Within r2SCAN+rVV10, a top Y atom (originally bonded to 3 O and 3 F) carrying 3 HCOO (the surface has 3 F fewer) on fluorinated bixbyite Y$_2$O$_3$(111) with 3.1 F/nm² (1.94 nm² cell) (remark: a state may be metastable) is found to have a Bader net atomic charge (NAC) of Y of 2.21 e, a total Bader charge of the ligands of -2.49 e, an outward atomic displacement of Y of -0.10 angstrom, a shortest yttrium–surface bond length of 2.16 angstrom and a number of surface bonds retained by the Y atom of 3.

Within r²SCAN, yttrium on the aluminum site in ordered In$_{0.25}$Al$_{0.75}$P [No. 215] (an ordered alloy) is found to have a QTAIM charge of the Y atom with the defect in the 0 charge state of 1.85 e.